At the harmonic transition-state theory on rev-vdW-DF2 level, the reaction IrCl(CO)3* → Ir(CO)3* + Cl* on Si-terminated IrSi(011) (axes b < a < c) precovered with 7.6 CH3 per nm² (1.57 nm² cell) (remark: this method missed its lab check on clean surfaces' barriers; the saddle has no imaginary mode on a rigid slab; the surface itself rearranges; the layer rearranges into a higher form than its reference, and a lower one may exist; may be too fast, as any rise to the separated fragments isn't counted) shows a log10(reaction probability per collision from the gas) at 300 °C, site blocking by the layer ignored of -12.2.
According to optB88-vdW//rev-vdW-DF2, the reaction HCl* → Cl* + H* on Al/Co-terminated CoAl(110) precovered with 7.7 Cl per nm² (0.91 nm² cell) (remark: the same calculation in rev-vdW-DF2 missed its lab check on clean surfaces' barriers; the saddle is mainly another motion than the bond's breaking; the clean surface's value is doubtful) has a transition-state destabilization relative to the clean surface, both energies referenced to the gas (positive = less stable) of 0.26 eV.
At the DLPNO-CCSD(T)/CBS//B3LYP-D4 plus ωB97M-V/SMD solvation level, the aqueous cleavage of the Si-H bond of SiH(OH)2-H by HF2⁻ (3 further explicit waters, etchant at 1 mol/L, associative path) (remark: this method missed its lab check) shows a free energy of the pre-reaction complex with respect to the isolated reactants at 25 °C of 10.8 kJ mol⁻¹, a Gibbs energy of activation Δ‡G for TS1 measured from the isolated reactants (formation of the Si-F bond, 25 °C) of 41.6 kJ mol⁻¹, a ΔGIM relative to the sum of the isolated reactants (adduct intermediate, T = 25 °C) of 23.4 kJ mol⁻¹, a Gibbs free energy of TS2 (Si–H bond cleavage with H transfer) relative to the separated reactants at 25 °C of 58.2 kJ mol⁻¹ and a Gibbs free energy of the product complex relative to the separated reactants at 25 °C of -89.6 kJ mol⁻¹.
At the r²SCAN+rVV10//rev-vdW-DF2 level, Ni(CH2CHCH2)(a) → Ni(CH2CHCH)(a) + H(a) on the Al-terminated (100) face of NiAl (remark: this method puts whole depositions too far uphill) shows a reaction energy for separately adsorbed reactants and products of -0.02 eV.
At the ωB97M-V/SMD//B3LYP-D4 with no outer waters level, the aqueous conversion of [Pb(HSO4)(H2O)5]⁺ (roughly octahedral, singlet, ligand bound by 1 sulfuryl O, protonated at sulfuryl O) to [Pb(HSO4)(H2O)3]⁺ (seesaw, singlet, ligand bound by 1 sulfuryl O, protonated at sulfuryl O) (balanced by liquid water; ligand, in any protonation state: sulfate) (remark: not checked against measurements) shows a standard-state Gibbs free energy change (25 °C) of -9.5 kJ mol⁻¹.
According to DFT-r2SCAN, an In atom (neighbours O at 2.06, 2.09, 2.20 and 2.28 Å; H at 1.78 Å; nearest metal Ga at 3.04 Å; 1.78 Å from the defect) at an O vacancy with one H 3.9 Å away (charge -1; as H on metal; the missing O was bonded to 1 In and 2 Ga; the metals nearest to the vacant site are In at 1.4 Å, Ga at 1.7 Å, Zn at 2.2 Å, Ga at 2.8 Å and Zn at 3.6 Å) in amorphous In-Ga-Zn-O (In:Ga:Zn = 1:2:1) (remark: not checked against measurements; a learned potential made the glass; metals trap two of the electrons, and in HSE06 such forms are almost never as stable as charge +1; without the cell's charged background, about 0.2 eV higher per unit of positive charge; with the core hole its sign may differ) has an initial-state indium 1s core-electron binding energy minus its mean value in the film without defects of 0.19 eV and an initial-state ΔBE(In 1s) vs. the same atom without the defect of 0.19 eV.
According to optB88-vdW on rev-vdW-DF2 geometries, an ordered monolayer of the alcohol C4H10O (R-OH → RO* + H*, R = butyl, H* on a surface anion) on clean RuO2(110) surface (areal density 5.1 nm⁻², 2-molecule supercell) (remark: not checked against measurements; r2SCAN+rVV10's magnetism here may be an artefact; protons moved, so the layer isn't quite the equation's product; without spin, though the layer may be magnetic) has a reaction energy per molecule relative to the uncoated surface and gas-phase molecules (negative = favorable) of -1.94 eV.
According to r²SCAN+rVV10, the reaction Ge-H* + TiCl4 → Ge-Cl* + TiHCl3 (ligand's swap with surface hydrogen) on Ge(100)-2×1 with both atoms of every dimer capped by a single H (surface cell area 1.28 nm²) has a d(Ge–Cl) at the TS (bond formed) of 2.39 Å, a d(Ti–H) at the TS (bond formed) of 1.74 Å, a d(Ge–H) at the TS (bond cleaved) of 2.04 Å, a d(Ti–Cl) at the TS (bond cleaved) of 2.48 Å and a lower bound on the TS imaginary frequency of 53 cm⁻¹.
According to transition-state theory on r²SCAN+rVV10, the reaction Si-H + H2 → Si-H + H2 of one molecule with one Si-H bond in a-SiCN:H (21 at.% H, Si46N32C26H28) (local environment of one 1.47 Å bond selected for an energetically low transition state: target Si linked to 1 H, 2 N and 1 C, outgoing H to 1 Si) (remark: not checked against measurements; the glass is a bond-switching model; this glass's gap and easiest reactions may be those of defects; the highest of 2 saddles; the H passes by way of another atom; no tunnelling or back reaction) has a log10 of the first-order rate constant in s⁻¹ at 400 °C for a molecule adjacent to the bond of 3.1, a reaction rate per bond at 400 °C in equilibrium with a gas reservoir at 1 bar (log10 of the value in s⁻¹) of -10.5, a log10 of the first-order rate constant in s⁻¹ at 900 °C for a molecule adjacent to the bond of 7.1 and a reaction rate per bond at 900 °C in equilibrium with a gas reservoir at 1 bar (log10 of the value in s⁻¹) of -3.3.
At the RPBE + defect scattering theory level, a V_Al-O_i pair in Al3Ir (P6_3/mmc) (Al vacancy on the 4f site) (remark: not checked against measurements; the lattice has imaginary phonons in one or more functionals; may not be converged with the cell's size; a host atom left its site as it relaxed) shows an isotropic average of the dilute-limit defect resistivity per at.% of 54.3 μΩ cm per at.%.
According to DD-PBE0 on HSE06 geometries, Ba on Hf's site next to interstitial H in monoclinic HfO2 (P21/c) (charge 0, spin 1/2, about C1 symmetry, nucleus: Hf with 7 O at 2.00 to 2.77 Å, 2.77 Å from the atom with the most spin) (remark: this charge is never the stable one) has a N↑ − N↓ in the atom's Voronoi cell of -0.009 electrons.
At the DFT-PBEsol level, the band of the symmetric Rh-N stretch of NH2 bonded to two Rh (2 modes per cell) at the reacting site after the step N2H4 → NH2* + NH2* (N2H4 dissociates at its N-N bond) on bare (111)-oriented Rh (1.0 nm² supercell) (remark: such values missed their lab check in r2SCAN+rVV10; the product may have lower forms) shows a harmonic vibrational frequency (intensity-weighted average) of 518 cm⁻¹.
According to HSE06+D3(BJ)//r²SCAN+rVV10, a 2-atom Pt cluster on bare InP(110) (lowest form found, including any reaction with the surface) (remark: the same calculation in r2SCAN+rVV10 missed its lab check; may include a change of the surface itself; an atom lies within the surface; it reacts with the surface, and a lower structure may well be missing) has an average binding energy per atom of the supported cluster, free-atom reference (positive = bound) of 5.39 eV.
At the DFT-r2SCAN level, a Ga atom (bonded to 4 O; 3.89 Å from the defect) at interstitial H (charge -1; as H on metal; nearest metals Ga at 1.5 Å, Zn at 2.1 Å, Ga at 2.5 Å, Ga at 2.8 Å and Ga at 2.9 Å) in a-Ga-Zn-O (cation ratio Ga:Zn = 5:1) (remark: not checked against measurements; a learned potential made the glass; usually not the lowest form at this charge; without the cell's charged background, about 0.2 eV higher per unit of positive charge; with the core hole its sign may differ) shows an initial-state gallium 1s core-electron binding energy minus its mean value in the film without defects of -0.39 eV and an initial-state ΔBE(Ga 1s) vs. the same atom without the defect of -0.28 eV.
According to DFT-r2SCAN, an O atom (bonded to 2 In and 2 Zn; 3.96 Å from the defect) at two interstitial H from a split H2 (charge 0; as one H on metal and a hydroxyl; the metals nearest to either H are Zn at 1.7 Å, Zn at 1.8 Å, In at 2.7 Å, Zn at 2.7 Å and Zn at 2.7 Å) in amorphous In-Ga-Zn-O (In:Ga:Zn = 5:1:6) (remark: such values missed their lab check; a learned potential made the glass) has a ¹⁷O quadrupolar coupling constant C_Q of 3.20 MHz and an EFG tensor asymmetry of 0.42.
According to r²SCAN molecular dynamics, the recoil ejection of H from the surface of monolayer MoS2 decorated with H at 1.4 per nm² (topmost H, bonded to 1 surface S atom, initial velocity along the outward normal, 1.40 nm² supercell, T = 0 K) (remark: not checked against measurements; from the kinematics of one elastic head-on hit from behind, so not a sputtering threshold) has an incident He ion energy Ei at which T_max reaches the recoil threshold of 1.85 eV, an incident Ne ion energy Ei at which T_max reaches the recoil threshold of 6.56 eV, an incident Ar ion energy Ei at which T_max reaches the recoil threshold of 12.4 eV, an incident Kr ion energy Ei at which T_max reaches the recoil threshold of 25.3 eV, an incident Xe ion energy Ei at which T_max reaches the recoil threshold of 39.3 eV and a min. e-beam energy for threshold recoil of 0.546 keV.
At the DFT-r2SCAN level, interstitial O near the SiO2/Al0.25Ga0.75N interfaces on both polar faces (5.1 Å into the Al0.25Ga0.75N from interface 2, the N face, (000-1), of Al0.25Ga0.75N against SiO2, bonded to 2 Al + 2 Ga at charge +2, bonded to 3 Al at charge -2, Fermi level at the VBM of Al0.25Ga0.75N, against O2 molecules) (remark: one site in one model; not checked against measurements) shows a ΔEf, charge state 0 of 0.73 eV and a ΔEf, charge state -1 of 3.21 eV.
At the vdW-DF2 level, adsorbed N2H4 on bare Cu(100) (molecular adsorption, coverage 0.99 nm⁻²) (remark: the same calculation in r2SCAN+rVV10 missed its lab check) shows a ΔE_ads (negative means binding) of -0.69 eV.
At the ωB97X-D3(BJ) level, an intermediate of the gas-phase ligand exchange Ni(CH2CHCH2)Cp + Ga(CH3)3 → Ni(CH3)Cp + Ga(CH2CHCH2)(CH3)2 (spin multiplicity 1, containing both the breaking and the forming bonds) shows a scissile Ni–C bond distance of 1.99 Å, a nickel-carbon bond order from Mayer analysis for the bond that the reaction breaks of 0.83, a scissile Ga–C bond distance of 2.30 Å, a gallium-carbon bond order from Mayer analysis for the bond that the reaction breaks of 0.37, a separation of the nickel and carbon atoms between which the reaction forms a bond of 2.00 Å and a Mayer bond order of the new Ni–C bond made by the reaction of 0.79.
At the dielectric-dependent r²SCAN hybrid on r²SCAN geometries level, Ge interstitial at the interstitial-type Frank partial dislocation in silicon (Fd-3m) (Burgers vector 1/3⟨111⟩, line along ⟨110⟩, fault plane (111), core structure: 5/7 ring, with every atom fourfold, one defect per 15.4 Å of line) (remark: the same calculation in r2SCAN missed its lab check; the core shifts or is rebuilt, so it depends on the defects' spacing) shows a defect–dislocation interaction energy at EF = Eg/2 above the VBM, attraction counted as positive, charge 0 at the core and +2 in bulk of 3.10 eV.
According to DFT-r2SCAN, S substituting for Ti at the coincidence interface of C54 TiSi2(001) with N-terminated TiN(111) (substituting on the most open Ti site, one solute atom per 1.38 nm², matched at 7:19 surface cells, rotated by 4.2°, TiN strained by -3.1% and -3.6%, with a the shortest axis and c the longest) (remark: not checked against measurements; an idealized interface, with no sites tried inside the TiN; may depend strongly on the coverage; the solute relaxes over 1 Å off that site) has a segregation energy relative to a substitutional site in bulk TiSi2 (negative = favorable segregation) of -1.09 eV.
According to DFT-PBEsol, Co diffusion along the (11-23)[1-100] symmetric tilt grain boundary in hcp Ru (remark: the same calculation in r2SCAN missed its lab check) has an Ea along [1-100], with any defect formation energy included of 1.72 eV.
According to PBEsol ΔSCF on HSE06 geometries, an added P atom (bonded to 3 O at 1.59 to 1.64 Å; 4.3 Å into the amorphous SiO2 from the interface) at a Si dangling bond (backed by three O) with P in place of the Si (charge 0; 4.3 Å into the amorphous SiO2 from the interface) in a stack of SiO2 on Si(110) (remark: atoms' shifts narrowly missed their lab check; one small model of the interface) has a Si-VBM-referenced P 2p3/2 binding energy Eb with single-line calibration to experiment of 132.83 eV.
At the rev-vdW-DF2 level, SiH2Cl2* → SiH2Cl* + Cl* on the Ni-terminated (100) surface of δ-Ni2Si (b < a < c setting) with 2.9 PF3/nm² preadsorbed (1.05 nm² surface supercell) (remark: this method missed its lab check on clean surfaces' barriers; the layer rearranges into a higher form than its reference, and a lower one may exist; the barrier may be too low, as DFT didn't follow the whole path) shows an Ea,rev (from separately adsorbed products) of 1.12 eV, a transition-state energy referenced to the vapour-phase reactant of -0.92 eV and a transition-state destabilization relative to the clean surface, both energies referenced to the gas (positive = less stable) of 0.36 eV.
At the binary-encounter-Bethe (BEB) theory on G0W0 levels//ωB97X-D3(BJ) level, gaseous AlFCl2 (name: dichlorofluoroaluminium) (remark: not checked against measurements) shows an electron-impact ionisation rate coefficient for Maxwellian electrons at kT = 2 eV of 1e-16 m³/s, an electron-impact ionisation rate coefficient for Maxwellian electrons at kT = 3 eV of 1.2e-15 m³/s, an electron-impact ionisation rate coefficient for Maxwellian electrons at kT = 5 eV of 1e-14 m³/s and an electron-impact ionisation rate coefficient for Maxwellian electrons at kT = 10 eV of 6.1e-14 m³/s.
At the HSE06 ΔSCF on r²SCAN geometries level, a Zn atom (neighbours O at 1.95, 1.98 and 2.04 Å; H at 1.67 Å; nearest metal Zn at 2.71 Å; 1.67 Å from the defect) at an O vacancy holding one H (charge -1; as H on metal; the missing O was bonded to 4 Zn; nearest metals Zn at 1.6 Å, Zn at 1.6 Å, Zn at 1.8 Å, Zn at 2.1 Å and Zn at 3.3 Å) in a-In-Zn-O (cation ratio In:Zn = 1:2) (remark: not checked against measurements; a learned potential made the glass; it may ionize in a larger cell; metals trap two of the electrons, and in HSE06 such forms are almost never as stable as charge +1; without the cell's charged background, about 0.2 eV higher per unit of positive charge) shows an EB(Zn 2p) − ⟨EB(Zn 2p, defect-free film)⟩ of 0.00 eV.
At the r²SCAN ΔSCF level, an O atom (neighbours Ga at 1.86 Å (which has 4 O), Zn at 1.98 Å (4 O), Zn at 2.00 Å (5 O)) in a-Ga-Zn-O (cation ratio Ga:Zn = 2:1) (non-defective cell, melt-quench realization 3) (remark: not checked against measurements; a learned potential made the glass) shows an EB(O 1s) − ⟨EB(O 1s, defect-free film)⟩ of -0.81 eV.
At the r²SCAN with a full core hole level, an O atom (of a hydroxyl; neighbours Zn at 2.05 Å (which has 5 O), In at 2.22 Å (6 O), In at 2.25 Å (6 O); H at 0.967 Å; 0.97 Å from the defect) at interstitial H (charge +1; as a hydroxyl; nearest metals Zn at 2.6 Å, In at 2.7 Å, In at 2.8 Å, Ga at 3.2 Å and Ga at 3.2 Å) in low-density amorphous InGaZnO4 (5.53 g/cm³) (remark: such values missed their lab check; a learned potential made the glass; includes a lasting rearrangement of the glass) shows an O K-edge absorption onset shift relative to the same atom without the defect of 1.74 eV and an O K-edge absorption centroid shift relative to the same atom without the defect of 0.79 eV.
At the r²SCAN+rVV10 level, a single Pb atom adsorbed on Ir(100) (remark: this method missed its lab check on barriers) shows an activation energy for adatom hopping along the easiest direction of 0.543 eV.
According to r²SCAN with semicore states, a Zn atom (bonded to 4 O at 1.89 to 2.05 Å) in amorphous In-Ga-Zn-O (In:Ga:Zn = 3:1:1) (non-defective cell, melt-quench realization 5) (remark: such values missed their lab check; a learned potential made the glass) has a ⁶⁷Zn NMR quadrupolar coupling parameter C_Q of 23.2 MHz.
According to DFT-r2SCAN, the N interstitial at the coincidence-lattice interface between Si-terminated CoSi2(111) and Ru(0001) (area per solute 0.86 nm², surface cell ratio 7:13, relative rotation 5.2°, residual Ru strain 2% / 2%) (remark: not checked against measurements; an idealized interface, with no sites tried inside the Ru; the conductor would break within itself first) has a free-surface segregation energy from its most stable form, which pushes one Co off its site into an interstice, in bulk CoSi2 (negative if bound) (solute on the CoSi2 fracture surface) of -1.33 eV.
According to HISS, interstitial-type H defect near the boundary of non-crystalline HfO2 on non-crystalline In2O3 (3.4 Å inside a-HfO2 from interface 1, coordinated by 1 O (q = +1) or 2 Hf (q = -1), EF = EV of a-In2O3, H2 molecule reference) (remark: one site in one model; not checked against measurements) has a ΔEf, charge state 0 of 2.42 eV.